First-principles data

MoZrTi2Se8 [C2/m] by r2SCAN+rVV10 -> density of states within about 0.4 eV of the Fermi level 0.308 states/eV per atom, spin polarisation near the Fermi level 50.54 %, largest spin moment on one atom 1.598 μB
PtAl7Fe8 [I4/mmm], pair in the close arrangement by HSE -> density of states within about 0.4 eV of the Fermi level 0.329 states/eV per atom, spin polarisation near the Fermi level -31.65 %, net spin moment of the cell 39.72 μB, largest spin moment on one atom 2.910 μB
ordered Ta0.5Nb0.5Ru3 [I4/mmm], neutral tantalum vacancy, 32-site supercell by MS0 -> density of states within about 0.4 eV of the Fermi level 1.110 states/eV per atom
Ga3Pt2Y2 [P-1] by TASK -> density of states within about 0.4 eV of the Fermi level 0.478 states/eV per atom
SnAg2AsSe4 [P1] by r2SCAN+rVV10 -> density of states within about 0.4 eV of the Fermi level 0.377 states/eV per atom
Nb3TaHf3C7 [Cm], neutral hafnium vacancy (site 3 of 3), 42-site supercell by r²SCAN -> density of states within about 0.4 eV of the Fermi level 0.242 states/eV per atom
Sc4CS3 [I4/mmm], substitutional selenium on the sulfur site (site 2 of 2), substitution level 1/12 by DFT-LDA -> density of states within about 0.4 eV of the Fermi level 0.362 states/eV per atom
Ga5RuSc [P4/mmm], neutral antisite gallium on the scandium sublattice, 28-site supercell by r²SCAN -> density of states within about 0.4 eV of the Fermi level 0.403 states/eV per atom
CrHfAs [P31m] by r²SCAN -> density of states within about 0.4 eV of the Fermi level 0.747 states/eV per atom
AlZn5Y6 [Cmmm] by BEEF-vdW -> density of states within about 0.4 eV of the Fermi level 0.857 states/eV per atom
B2 RuAl [Pm-3m], Rh substituting for Ru, 1 in 16 by DFT-LDA -> density of states within about 0.4 eV of the Fermi level 0.731 states/eV per atom
ZnAgNiLa2 [P2_1/m] by HISS -> density of states within about 0.4 eV of the Fermi level 0.595 states/eV per atom
RuZr6Te2 [P31m], neutral zirconium vacancy (13-fold site), 27-site supercell by HSE -> density of states within about 0.4 eV of the Fermi level 0.634 states/eV per atom
CuMgSb [Cmc2_1] by rVV10 -> density of states within about 0.4 eV of the Fermi level 0.176 states/eV per atom
Ga8RhSc2 [P4/mmm], neutral scandium vacancy, 33-site supercell by r2SCAN+D3(BJ)-ATM -> density of states within about 0.4 eV of the Fermi level 0.324 states/eV per atom
Hf2TiNbSi8 [C222], Ta substituting for Hf, 1 in 8 by AM05 -> density of states within about 0.4 eV of the Fermi level 0.265 states/eV per atom
CoIrZr [Imma] by r²SCAN -> density of states within about 0.4 eV of the Fermi level 1.104 states/eV per atom
NiAl2O4 (nickel aluminate) [Fd-3m], substitutional magnesium on the aluminum site, substitution level 1/8 by GGA-PBEsol -> density of states within about 0.4 eV of the Fermi level 0.365 states/eV per atom, spin polarisation near the Fermi level -99.70 %, net spin moment of the cell 9 μB, largest spin moment on one atom 1.624 μB
GaNiTa [P31m], substitutional germanium on the gallium site, substitution level 1/9 by HSE -> density of states within about 0.4 eV of the Fermi level 0.359 states/eV per atom
Ta2PtS4Se2 [C2/m] by r2SCAN+rVV10 -> density of states within about 0.4 eV of the Fermi level 0.139 states/eV per atom
AlMo5Nb6 [C2/m], neutral molybdenum vacancy (site 3 of 3), 24-site supercell by r²SCAN -> density of states within about 0.4 eV of the Fermi level 0.694 states/eV per atom
Pd14FeNb [P4/mmm], substitutional cobalt on the palladium site (site 4 of 5), substitution level 1/28 by r²SCAN -> density of states within about 0.4 eV of the Fermi level 0.816 states/eV per atom, spin polarisation near the Fermi level -16.08 %, net spin moment of the cell 11.56 μB, largest spin moment on one atom 3.571 μB
Au9Mg2 [P-1] by HSE -> density of states within about 0.4 eV of the Fermi level 0.230 states/eV per atom
Ti4C3N [Pm-3m], neutral Ti vacancy (next to 6 C), 32-atom cell by GGA-PBEsol -> density of states within about 0.4 eV of the Fermi level 0.275 states/eV per atom